Computed values

HSE gives a complex of a nitrogen antisite on the boron site and the boron vacancy in h-BN (C2v center of charge +2, computed at the host's experimental unit-cell dimensions) (remark: the defect's name may not fit its relaxed structure) a mean distance from N to 2 N neighbours (for one of the defect's two N) of 1.370 Å and a bond length N-N (the 2nd shortest at the defect) of 1.304 Å.